DFT results

At the optB88-vdW//rev-vdW-DF2 level, the step H2O* → OH* + H* on COD-precovered Ru(0001) (1.3 COD/nm²) (1.59 nm² cell, cod: 1,5-cyclooctadiene) (remark: the same calculation in rev-vdW-DF2 missed its lab check on clean surfaces' barriers; any barrier to entering the layer is left out) shows an energy of the transition state relative to the gas-phase reactant of 0.23 eV.